DFT results

1. 4-layer WS$_{2}$ with AbA BaB AbA BaB stacking, sites lettered from the bottom, anions in capitals: LDA (remark: not checked against measurements) lattice const. (fixed to the 1L value) 3.131 Å, electrostatic potential step Δφ across the slab (vacuum above minus below) 0.0 mV, out-of-plane 2D polarization (positive upward) 0.000 pC/m